Relaxed structures from a DFT study of Co on Ga's site at the threading edge (a-type) dislocation in GaN (P63mc)

They can include metastable forms and reference structures, such as a clean host or a free molecule. Learned potentials proposed many of the starting structures, and made any amorphous part.

The defect in the dipole's cell (CoGa339N340, charge +1, net moment 3 μB), relaxed in r2SCAN:
680
Lattice="27.1054 0 -0.0001 1.511 27.6512 -0.0001 0 0 10.3674" pbc="T T T"
Ga 16.187 1.617 -0.001
Ga 19.52 1.558 0
Ga 22.861 1.606 -0.001
Ga 12.819 1.77 -0.001
Ga 26.249 1.754 -0.001
Ga 9.426 1.946 -0.001
Ga 4.123 4.735 -0.001
Ga 7.866 4.753 0
Ga 17.972 9.802 0.001
Ga 21.074 9.765 0.001
Ga 24.168 9.845 0.001
Ga 14.908 9.944 0
Ga 27.196 10.044 -0.001
Ga 11.894 10.133 -0.001
Ga 19.518 12.532 0.003
Ga 22.581 12.554 0.002
Ga 16.495 12.69 0.001
Ga 25.59 12.762 0
Ga 13.5 12.899 0
Ga 18.053 15.414 0
Ga 24.018 15.458 0
Ga 15.08 15.666 0.002
Ga 26.979 15.77 0.001
Ga 12.081 15.867 0.002
Ga 2.894 15.977 0.001
Ga 9.047 16.018 0.001
Ga 5.968 16.059 0
Ga 16.739 18.42 0.004
Ga 25.321 18.481 0.005
Ga 13.706 18.61 0.005
Ga 1.265 18.687 0.004
Ga 4.374 18.799 0.002
Ga 7.507 18.818 0.002
Ga 10.627 18.75 0.003
Ga 18.887 21.112 0.005
Ga 23.177 21.136 -0.001
Ga 15.59 21.292 -0.001
Ga 12.346 21.45 0.002
Ga 2.647 21.491 0
Ga 9.12 21.543 0.001
Ga 5.89 21.559 0
Ga 21.031 23.715 0.005
Ga 17.534 23.898 0.008
Ga 24.54 23.917 0.005
Ga 14.148 24.079 0.003
Ga 27.945 24.103 0.001
Ga 4.196 24.243 0
Ga 10.81 24.227 0.001
Ga 7.507 24.284 0
Ga 19.345 26.502 0.002
Ga 22.72 26.503 0.001
Ga 15.942 26.663 0.003
Ga 26.139 26.667 0.003
Ga 2.442 26.842 0.001
Ga 12.554 26.839 0.001
Ga 5.835 26.992 -0.001
Ga 9.176 26.991 -0.001
N 5.211 7.799 1.949
N 17.976 9.811 1.946
N 21.078 9.773 1.945
N 24.172 9.854 1.944
N 14.906 9.958 1.947
N 27.21 10.057 1.942
N 11.878 10.15 1.944
N 3.034 10.381 1.922
N 8.943 10.423 1.923
N 5.987 10.655 1.898
N 19.525 12.547 1.938
N 22.575 12.569 1.936
N 16.506 12.707 1.943
N 25.578 12.78 1.939
N 13.511 12.922 1.945
N 1.432 13.074 1.936
N 10.534 13.142 1.938
N 4.436 13.299 1.928
N 7.526 13.32 1.928
N 21.038 15.258 1.92
N 18.058 15.426 1.934
N 24.009 15.477 1.933
N 15.093 15.691 1.946
N 26.963 15.791 1.942
N 12.093 15.887 1.944
N 2.88 15.997 1.939
N 9.059 16.037 1.94
N 5.967 16.074 1.939
N 19.624 18.08 1.909
N 22.444 18.112 1.91
N 16.724 18.44 1.945
N 25.335 18.504 1.943
N 13.702 18.626 1.948
N 1.268 18.7 1.944
N 4.375 18.804 1.945
N 7.51 18.824 1.946
N 10.63 18.761 1.947
N 18.743 21.162 1.944
N 19.522 1.533 1.965
N 16.192 1.589 1.965
N 22.858 1.575 1.965
N 12.819 1.744 1.965
N 26.249 1.722 1.964
N 2.559 1.907 1.966
N 9.423 1.923 1.967
N 5.995 2.085 1.973
N 17.88 4.278 1.959
N 21.165 4.263 1.959
N 24.474 4.334 1.959
N 14.585 4.372 1.96
N 0.731 4.493 1.962
N 11.242 4.535 1.963
N 4.168 4.706 1.971
N 7.818 4.726 1.972
N 19.524 7.006 1.953
N 22.735 7.027 1.953
N 16.321 7.073 1.954
N 25.957 7.143 1.953
N 13.119 7.215 1.955
N 2.093 7.362 1.951
N 9.892 7.416 1.952
N 6.78 7.81 1.95
N 23.292 21.14 1.953
N 15.543 21.297 1.955
N 26.524 21.338 1.952
N 12.336 21.446 1.955
N 2.656 21.481 1.954
N 5.892 21.55 1.954
N 9.119 21.536 1.954
N 21.035 23.658 1.986
N 17.534 23.877 1.975
N 24.535 23.88 1.972
N 14.149 24.057 1.965
N 27.943 24.075 1.963
N 4.193 24.219 1.961
N 10.814 24.207 1.962
N 7.507 24.266 1.961
N 19.352 26.466 1.973
N 22.715 26.465 1.972
N 15.946 26.633 1.968
N 26.134 26.629 1.967
N 2.439 26.809 1.964
N 12.558 26.811 1.965
N 5.83 26.964 1.966
N 9.181 26.965 1.967
Ga 17.849 0.682 2.593
Ga 21.195 0.68 2.592
Ga 14.472 0.828 2.593
Ga 24.585 0.822 2.593
Ga 0.888 0.998 2.593
Ga 11.085 1.003 2.594
Ga 4.308 1.169 2.591
Ga 7.681 1.171 2.591
Ga 16.215 3.441 2.591
Ga 19.52 3.384 2.591
Ga 22.833 3.424 2.591
Ga 12.879 3.588 2.591
Ga 26.187 3.563 2.591
Ga 2.484 3.749 2.595
Ga 9.498 3.769 2.595
Ga 5.995 3.966 2.596
Ga 17.906 6.122 2.592
Ga 21.135 6.105 2.591
Ga 14.682 6.217 2.591
Ga 24.376 6.175 2.59
Ga 0.532 6.33 2.589
Ga 11.447 6.379 2.59
Ga 3.82 6.532 2.59
Ga 8.173 6.554 2.592
Ga 19.518 8.842 2.594
Ga 16.398 8.913 2.595
Ga 22.652 8.862 2.594
Ga 25.761 8.977 2.595
Ga 13.321 9.059 2.594
Ga 1.702 9.187 2.595
Ga 10.29 9.249 2.595
Ga 4.611 9.556 2.587
Ga 7.378 9.573 2.587
Ga 17.975 11.638 2.596
Ga 21.058 11.595 2.595
Ga 24.136 11.68 2.594
Ga 14.943 11.799 2.594
Ga 27.153 11.897 2.591
Ga 11.945 12.001 2.591
Ga 3.007 12.201 2.59
Ga 8.973 12.244 2.59
Ga 5.987 12.41 2.589
Ga 19.507 14.351 2.596
Ga 22.582 14.372 2.595
Ga 16.497 14.534 2.594
Ga 25.581 14.607 2.591
Ga 13.526 14.769 2.592
Ga 1.435 14.903 2.591
Ga 10.531 14.973 2.591
Ga 4.444 15.103 2.592
Ga 7.507 15.124 2.592
Ga 21.044 17.018 2.598
Ga 18.059 17.227 2.595
Ga 24.011 17.281 2.591
Ga 15.14 17.535 2.594
Ga 26.926 17.624 2.594
Ga 12.122 17.723 2.593
Ga 2.853 17.818 2.593
Ga 5.95 17.895 2.592
Ga 9.055 17.86 2.592
Ga 22.117 19.832 2.596
Ga 17.023 20.262 2.595
Ga 25.03 20.314 2.587
Ga 13.881 20.456 2.589
Ga 28.197 20.521 2.588
Ga 4.298 20.631 2.589
Ga 10.701 20.59 2.589
Ga 7.504 20.652 2.59
Ga 19.198 22.947 2.607
Ga 22.875 22.954 2.604
Ga 15.776 23.125 2.593
Ga 26.306 23.161 2.592
Ga 2.557 23.312 2.59
Ga 12.439 23.28 2.591
Ga 5.863 23.384 2.59
Ga 9.146 23.372 2.59
Ga 21.033 25.569 2.594
Ga 17.603 25.723 2.594
Ga 24.467 25.729 2.592
Ga 14.208 25.896 2.593
Ga 27.883 25.911 2.592
Ga 4.166 26.061 2.591
Ga 7.506 26.11 2.59
Ga 10.838 26.051 2.591
Co 19.683 19.76 2.66
N 17.911 6.127 4.545
N 21.128 6.113 4.544
N 14.708 6.217 4.544
N 24.35 6.181 4.543
N 0.449 6.322 4.539
N 11.533 6.365 4.54
N 3.562 6.49 4.519
N 8.437 6.511 4.521
N 19.516 8.841 4.538
N 16.401 8.905 4.538
N 22.645 8.861 4.537
N 13.34 9.043 4.536
N 25.743 8.968 4.534
N 1.663 9.168 4.53
N 10.332 9.225 4.531
N 4.539 9.541 4.499
N 7.453 9.558 4.5
N 17.967 11.629 4.534
N 21.057 11.591 4.533
N 24.142 11.671 4.532
N 14.937 11.784 4.535
N 27.158 11.883 4.531
N 11.943 11.981 4.535
N 3.003 12.196 4.521
N 8.979 12.238 4.522
N 5.989 12.375 4.51
N 19.5 14.344 4.526
N 22.589 14.365 4.525
N 16.494 14.526 4.532
N 25.589 14.598 4.529
N 13.519 14.751 4.537
N 1.441 14.893 4.53
N 10.524 14.962 4.533
N 4.451 15.087 4.527
N 7.5 15.108 4.527
N 21.04 17.006 4.507
N 18.085 17.24 4.52
N 23.987 17.289 4.517
N 15.156 17.522 4.539
N 26.912 17.616 4.536
N 12.126 17.713 4.54
N 2.849 17.81 4.536
N 5.946 17.889 4.536
N 9.051 17.852 4.537
N 20.253 19.852 4.514
N 21.811 19.873 4.525
N 24.916 20.308 4.541
N 13.915 20.454 4.549
N 28.164 20.524 4.546
N 4.287 20.636 4.545
N 10.709 20.592 4.547
N 7.502 20.657 4.545
N 17.846 0.701 4.56
N 21.196 0.701 4.559
N 14.472 0.851 4.557
N 24.584 0.851 4.556
N 0.886 1.027 4.557
N 11.086 1.027 4.558
N 4.313 1.202 4.561
N 7.676 1.202 4.562
N 19.519 3.398 4.552
N 22.83 3.443 4.552
N 16.216 3.455 4.552
N 12.888 3.603 4.553
N 26.178 3.583 4.552
N 2.471 3.764 4.559
N 9.512 3.779 4.56
N 5.996 4.025 4.572
N 17.139 20.255 4.551
N 19.217 22.943 4.575
N 22.852 22.961 4.573
N 15.791 23.131 4.562
N 26.289 23.171 4.559
N 2.549 23.33 4.553
N 12.444 23.293 4.555
N 5.86 23.4 4.551
N 9.146 23.386 4.552
N 21.032 25.583 4.57
N 17.607 25.741 4.561
N 24.464 25.756 4.559
N 14.211 25.918 4.558
N 27.879 25.938 4.556
N 4.168 26.089 4.556
N 7.505 26.132 4.555
N 10.835 26.076 4.557
Ga 4.885 7.716 5.083
Ga 7.111 7.732 5.085
Ga 16.187 1.617 5.184
Ga 19.52 1.558 5.183
Ga 22.861 1.606 5.183
Ga 12.818 1.77 5.183
Ga 26.249 1.754 5.183
Ga 2.556 1.934 5.182
Ga 9.426 1.947 5.183
Ga 5.995 2.12 5.18
Ga 17.88 4.294 5.181
Ga 21.163 4.281 5.181
Ga 14.589 4.387 5.179
Ga 24.468 4.353 5.179
Ga 0.713 4.508 5.176
Ga 11.261 4.546 5.176
Ga 4.123 4.735 5.183
Ga 7.866 4.753 5.183
Ga 19.522 7.011 5.182
Ga 22.721 7.032 5.181
Ga 16.332 7.074 5.181
Ga 25.913 7.144 5.178
Ga 13.164 7.211 5.178
Ga 1.947 7.352 5.178
Ga 10.041 7.403 5.178
Ga 17.972 9.802 5.185
Ga 21.074 9.766 5.185
Ga 24.168 9.845 5.185
Ga 14.908 9.944 5.184
Ga 27.196 10.044 5.183
Ga 11.894 10.133 5.183
Ga 3.013 10.377 5.177
Ga 8.968 10.419 5.177
Ga 5.99 10.577 5.165
Ga 19.518 12.532 5.189
Ga 22.581 12.554 5.188
Ga 16.494 12.689 5.186
Ga 25.59 12.762 5.184
Ga 13.5 12.899 5.184
Ga 1.444 13.059 5.181
Ga 10.526 13.128 5.182
Ga 4.452 13.269 5.181
Ga 7.514 13.29 5.181
Ga 21.038 15.237 5.195
Ga 18.05 15.41 5.191
Ga 24.021 15.457 5.188
Ga 15.079 15.665 5.187
Ga 26.98 15.769 5.185
Ga 12.081 15.867 5.186
Ga 2.894 15.977 5.185
Ga 9.047 16.018 5.185
Ga 5.968 16.059 5.183
Ga 19.642 18.071 5.197
Ga 22.422 18.091 5.203
Ga 16.733 18.418 5.195
Ga 25.325 18.481 5.194
Ga 13.704 18.609 5.189
Ga 1.266 18.687 5.188
Ga 4.374 18.798 5.185
Ga 7.506 18.818 5.185
Ga 10.626 18.75 5.187
Ga 18.833 21.127 5.184
Ga 23.229 21.157 5.197
Ga 15.574 21.294 5.191
Ga 26.495 21.338 5.185
Ga 12.343 21.45 5.185
Ga 2.649 21.491 5.183
Ga 9.119 21.543 5.184
Ga 5.89 21.559 5.183
Ga 21.031 23.714 5.205
Ga 17.526 23.906 5.196
Ga 24.546 23.926 5.195
Ga 14.145 24.081 5.187
Ga 27.947 24.104 5.187
Ga 4.196 24.243 5.184
Ga 10.809 24.228 5.184
Ga 7.506 24.284 5.184
Ga 19.345 26.502 5.187
Ga 22.72 26.503 5.186
Ga 15.94 26.665 5.188
Ga 26.14 26.669 5.186
Ga 2.443 26.843 5.185
Ga 12.554 26.839 5.185
Ga 5.835 26.993 5.183
Ga 9.176 26.991 5.183
N 19.521 1.533 7.148
N 16.192 1.589 7.149
N 22.858 1.575 7.149
N 12.818 1.746 7.148
N 26.25 1.725 7.147
N 17.881 4.279 7.143
N 21.165 4.264 7.142
N 24.474 4.334 7.143
N 14.585 4.372 7.144
N 0.731 4.494 7.146
N 11.241 4.536 7.147
N 19.524 7.008 7.137
N 22.734 7.029 7.136
N 16.321 7.074 7.137
N 25.957 7.144 7.137
N 13.119 7.215 7.138
N 2.093 7.362 7.134
N 9.892 7.415 7.136
N 5.211 7.798 7.133
N 6.78 7.809 7.134
N 17.976 9.814 7.13
N 21.078 9.776 7.129
N 24.171 9.857 7.128
N 14.906 9.957 7.131
N 11.878 10.149 7.128
N 27.211 10.056 7.125
N 3.034 10.38 7.106
N 8.943 10.423 7.106
N 5.987 10.654 7.082
N 19.526 12.556 7.122
N 22.573 12.578 7.122
N 16.504 12.706 7.127
N 25.58 12.777 7.123
N 13.51 12.921 7.128
N 1.433 13.072 7.12
N 10.534 13.141 7.121
N 4.436 13.298 7.112
N 7.526 13.319 7.112
N 21.037 15.286 7.111
N 18.049 15.428 7.121
N 24.019 15.473 7.118
N 15.087 15.689 7.13
N 26.969 15.788 7.126
N 12.09 15.885 7.128
N 2.883 15.995 7.123
N 9.058 16.036 7.124
N 5.968 16.074 7.123
N 19.576 18.107 7.099
N 22.484 18.127 7.102
N 16.7 18.445 7.132
N 25.356 18.503 7.129
N 13.691 18.626 7.132
N 1.278 18.699 7.128
N 4.379 18.805 7.129
N 7.51 18.824 7.13
N 10.626 18.761 7.13
N 18.598 21.155 7.112
N 23.456 21.177 7.119
N 15.502 21.301 7.141
N 26.568 21.342 7.136
N 12.323 21.448 7.138
N 2.671 21.484 7.136
N 9.116 21.538 7.138
N 5.896 21.551 7.137
N 14.142 24.062 7.148
N 27.95 24.08 7.147
N 4.195 24.222 7.145
N 10.811 24.21 7.146
N 7.507 24.267 7.145
N 2.44 26.812 7.148
N 12.557 26.813 7.149
N 5.83 26.965 7.15
N 2.56 1.908 7.15
N 9.422 1.924 7.151
N 5.995 2.086 7.157
N 4.168 4.707 7.154
N 7.818 4.727 7.155
N 21.032 23.645 7.175
N 17.52 23.886 7.159
N 24.551 23.901 7.157
N 19.351 26.464 7.157
N 22.714 26.464 7.156
N 15.943 26.637 7.152
N 26.138 26.636 7.15
N 9.181 26.966 7.15
Ga 19.914 19.932 7.677
Ga 22.143 19.951 7.684
Ga 17.849 0.681 7.776
Ga 21.193 0.68 7.776
Ga 14.471 0.83 7.777
Ga 24.586 0.826 7.776
Ga 0.889 1 7.777
Ga 11.084 1.004 7.777
Ga 4.309 1.17 7.774
Ga 7.68 1.172 7.774
Ga 16.215 3.441 7.775
Ga 19.52 3.384 7.775
Ga 22.832 3.425 7.775
Ga 12.879 3.589 7.775
Ga 26.188 3.565 7.775
Ga 2.485 3.75 7.779
Ga 9.497 3.769 7.779
Ga 5.995 3.966 7.78
Ga 17.906 6.122 7.775
Ga 21.135 6.106 7.775
Ga 14.683 6.217 7.775
Ga 24.376 6.175 7.774
Ga 0.531 6.331 7.773
Ga 11.447 6.379 7.773
Ga 3.82 6.532 7.774
Ga 8.174 6.555 7.775
Ga 19.518 8.844 7.778
Ga 16.399 8.914 7.778
Ga 22.651 8.864 7.778
Ga 25.76 8.978 7.778
Ga 13.321 9.058 7.778
Ga 1.702 9.187 7.778
Ga 10.29 9.249 7.778
Ga 4.611 9.555 7.771
Ga 7.378 9.573 7.771
Ga 17.976 11.642 7.779
Ga 21.058 11.6 7.778
Ga 24.135 11.684 7.777
Ga 14.942 11.798 7.778
Ga 27.154 11.895 7.775
Ga 11.945 12 7.775
Ga 3.008 12.2 7.774
Ga 8.972 12.244 7.774
Ga 5.988 12.409 7.773
Ga 19.509 14.366 7.778
Ga 22.578 14.387 7.777
Ga 16.496 14.535 7.778
Ga 25.585 14.603 7.775
Ga 13.523 14.767 7.776
Ga 1.438 14.9 7.775
Ga 10.529 14.972 7.775
Ga 4.446 15.101 7.776
Ga 7.507 15.123 7.776
Ga 21.036 17.077 7.762
Ga 18.053 17.242 7.775
Ga 24.018 17.284 7.775
Ga 15.13 17.533 7.778
Ga 26.937 17.621 7.777
Ga 12.116 17.721 7.776
Ga 2.86 17.816 7.777
Ga 5.951 17.894 7.775
Ga 9.053 17.859 7.776
Ga 16.99 20.267 7.781
Ga 25.076 20.317 7.782
Ga 13.863 20.456 7.775
Ga 28.217 20.522 7.773
Ga 4.304 20.631 7.773
Ga 10.694 20.591 7.774
Ga 7.504 20.652 7.774
Ga 19.164 22.922 7.779
Ga 22.901 22.943 7.781
Ga 15.765 23.125 7.774
Ga 26.315 23.162 7.772
Ga 2.56 23.313 7.773
Ga 12.435 23.281 7.774
Ga 5.864 23.385 7.773
Ga 9.145 23.372 7.774
Ga 21.031 25.559 7.777
Ga 17.6 25.725 7.779
Ga 24.471 25.738 7.778
Ga 14.206 25.899 7.777
Ga 27.885 25.914 7.776
Ga 4.167 26.062 7.775
Ga 7.506 26.111 7.774
Ga 10.837 26.053 7.775
N 17.846 0.701 9.743
N 21.196 0.701 9.743
N 14.472 0.85 9.741
N 24.584 0.851 9.74
N 0.886 1.027 9.741
N 11.086 1.026 9.742
N 4.313 1.202 9.745
N 7.676 1.202 9.745
N 19.519 3.398 9.736
N 22.83 3.443 9.735
N 16.216 3.455 9.736
N 12.888 3.602 9.737
N 26.178 3.583 9.736
N 2.471 3.764 9.743
N 9.512 3.779 9.744
N 17.911 6.127 9.728
N 21.128 6.113 9.728
N 14.708 6.217 9.727
N 24.35 6.181 9.727
N 0.449 6.322 9.723
N 11.533 6.365 9.724
N 3.562 6.49 9.703
N 8.437 6.511 9.704
N 19.515 8.84 9.722
N 16.401 8.905 9.721
N 22.645 8.86 9.721
N 13.34 9.043 9.72
N 25.744 8.967 9.718
N 1.663 9.168 9.713
N 10.332 9.225 9.715
N 4.539 9.541 9.683
N 7.453 9.558 9.684
N 17.966 11.628 9.717
N 21.057 11.59 9.717
N 24.142 11.67 9.715
N 14.938 11.784 9.719
N 27.158 11.883 9.716
N 11.943 11.981 9.719
N 3.003 12.196 9.705
N 8.979 12.238 9.706
N 5.989 12.375 9.693
N 19.499 14.341 9.709
N 22.589 14.364 9.708
N 16.494 14.527 9.717
N 25.589 14.598 9.714
N 13.52 14.751 9.721
N 1.441 14.893 9.714
N 10.525 14.963 9.717
N 4.451 15.087 9.711
N 7.5 15.108 9.711
N 21.037 17.003 9.68
N 18.088 17.242 9.707
N 23.986 17.287 9.706
N 15.157 17.522 9.725
N 26.911 17.616 9.721
N 12.127 17.713 9.724
N 2.849 17.811 9.72
N 5.946 17.889 9.72
N 9.051 17.852 9.721
N 20.245 19.847 9.719
N 21.805 19.861 9.734
N 17.159 20.256 9.744
N 24.908 20.311 9.743
N 13.92 20.455 9.737
N 28.162 20.524 9.733
N 4.286 20.637 9.73
N 10.71 20.592 9.732
N 7.502 20.657 9.729
N 15.793 23.131 9.745
N 26.289 23.172 9.741
N 2.549 23.33 9.737
N 12.446 23.293 9.739
N 5.86 23.4 9.735
N 9.147 23.386 9.736
N 17.608 25.739 9.748
N 24.463 25.754 9.746
N 14.211 25.917 9.742
N 27.879 25.938 9.741
N 4.168 26.089 9.74
N 7.506 26.132 9.739
N 10.836 26.075 9.741
N 5.996 4.025 9.756
N 19.22 22.937 9.752
N 22.851 22.956 9.753
N 21.032 25.585 9.753
Ga 4.885 7.716 10.267
Ga 7.111 7.732 10.269
Ga 5.99 10.577 10.349
Ga 19.65 18.092 10.349
Ga 2.556 1.934 10.366
Ga 5.995 2.12 10.364
Ga 17.88 4.293 10.365
Ga 21.163 4.281 10.365
Ga 14.589 4.387 10.363
Ga 24.468 4.353 10.363
Ga 0.713 4.508 10.36
Ga 11.261 4.546 10.36
Ga 19.522 7.01 10.365
Ga 22.721 7.032 10.364
Ga 16.331 7.074 10.364
Ga 25.913 7.144 10.362
Ga 13.164 7.211 10.361
Ga 1.947 7.352 10.361
Ga 10.042 7.403 10.362
Ga 3.013 10.377 10.361
Ga 8.968 10.419 10.361
Ga 1.444 13.06 10.365
Ga 10.526 13.128 10.366
Ga 4.452 13.269 10.364
Ga 7.514 13.29 10.365
Ga 21.038 15.24 10.365
Ga 22.412 18.105 10.35
Ga 26.487 21.339 10.366
